Calculated properties

Pb4Zr3O10 in I4/mmm, on the lattice of Ba4Zr3O10 | HISS | calculated minimum direct band gap 3.576 eV
CaO2Sr in R-3m, rhombohedral, biaxial ε∥ = -4.5%, (11-20) plane | r2SCANh | calculated minimum direct band gap 4.721 eV
Cd2ZnSSe2 in P3m1 | M06-SX | calculated minimum direct band gap 1.694 eV
AlIn2N5Sc2 in R3m, rhombohedral, 8 GPa | vdW-DF | calculated minimum direct band gap 2.125 eV